DFT results

## LiPrGe2 (Pnma), (102) surface, ending in Pr over Pr and Li
DFT (r2SCAN) results
E_surf: 0.88 J m⁻²

## Nb10Si6C (P-31m), (0001) surface plane, outermost layer half a layer of Nb, subsurface Nb3Si3
DFT (r2SCAN) results
E_surf: 2.12 J m⁻²

## LiRhF6 (R-3), (0001) surface plane, outermost layer half a layer of Li, subsurface 3 F
DFT (r2SCAN) results
E_surf: 0.20 J m⁻²

## TbAg2Si2 (I4/mmm), (001) surface plane, outermost layer half a layer of Ag, subsurface Si
DFT (r2SCAN) results
E_surf: 1.27 J m⁻²

## PtAgB (R-3m), (10-14) surface plane, outermost layer B, subsurface Pt
DFT (r2SCAN) results
E_surf: 1.22 J m⁻²

## τ7-Fe2Al3Si3, (011) surface plane, outermost layer Si, subsurface Si and Fe3Al4Si
DFT (r2SCAN) results
E_surf: 1.70 J m⁻²

## GeV2O6 (P-1), (001) surface plane, outermost layer O, subsurface V
DFT (r2SCAN) results
E_surf: 0.64 J m⁻²

## BaPr2ZnO5 (I4/mcm), (101) surface plane, outermost layer half a layer of O, subsurface Pr
DFT (r2SCAN) results
E_surf: 1.18 J m⁻²

## Ba13Bi11O36 (P-1), (010) surface plane, outermost layer 4 O, subsurface 2 O
DFT (r2SCAN) results
E_surf: 0.64 J m⁻²

## IrAl4Ge (I41/amd), (101) surface plane, outermost layer half a layer of Al, subsurface Ge
DFT (r2SCAN) results
E_surf: 1.32 J m⁻²

## Zr3C2N (P-3m1), (0001) surface, ending in half a plane of N over Zr
DFT (r2SCAN) results
E_surf: 2.85 J m⁻²

## TlYbS2 (R-3m), (10-11) surface plane, outermost layer half a layer of Tl, subsurface S
DFT (r2SCAN) results
E_surf: 0.54 J m⁻²

## FeIr2 (Cmcm), (001) surface plane, outermost layer FeIr2, subsurface FeIr2
DFT (r2SCAN) results
E_surf: 2.12 J m⁻²

## AgIn2AsTe2 (I-4m2), (116) surface plane, outermost layer AgIn2AsTe2, subsurface AgIn2AsTe2
r²SCAN+rVV10 results
E_surf: 0.47 J m⁻²

## Mn3Fe2Si3 (P63/mcm), (10-10) surface plane, outermost layer Si, subsurface Fe
DFT (r2SCAN) results
E_surf: 2.05 J m⁻²

## ZnCoPdO4 (Imma), (101) surface plane, outermost layer half a layer of Co, subsurface Zn
DFT (r2SCAN) results
E_surf: 1.30 J m⁻²

## beta-stannous pyrophosphate, (001) surface plane, outermost layer Sn, subsurface O
DFT (r2SCAN) results
E_surf: 0.27 J m⁻²

## WO(SO4)2 (P21/c), (100) surface plane, outermost layer O, subsurface O
r²SCAN+rVV10 results
E_surf: 0.13 J m⁻²

## CaGe (Cmcm), (010) surface plane, outermost layer Ca, subsurface Ge
DFT (r2SCAN) results
E_surf: 0.53 J m⁻²

## LaCuMgSe3 (P21/m), (100) surface, ending in Se over Mg
DFT (r2SCAN) results
E_surf: 0.48 J m⁻²

## CaMg2N2 (P-3m1), (0001) surface, ending in Mg over N
DFT (r2SCAN) results
E_surf: 0.95 J m⁻²

## distrontium iridium tetroxide (I4/mmm), (101) surface plane, outermost layer half a layer of O, subsurface Sr
DFT (r2SCAN) results
E_surf: 1.20 J m⁻²

## TbPt2Si (Pnma), (010) surface plane, outermost layer Pt, subsurface TbSi
DFT (r2SCAN) results
E_surf: 1.85 J m⁻²

## Ba5Ti2N6 (P-1), (100) surface plane, outermost layer Ba, subsurface Ba
DFT (r2SCAN) results
E_surf: 0.59 J m⁻²